PBEsol gives C diffusion along the coincidence interface of Ru(0001) with Si-terminated 3C-SiC(111) (matched at 4:3 surface cells, rotated by 30°, SiC strained by 1.4% and 1.4%) (remark: the same calculation in r2SCAN missed its lab check; an idealized interface) a relative energy of substitutional C, referenced to the most stable C state there of 1.44 eV and a ΔE(C_i) relative to the most stable C state there of 0.00 eV.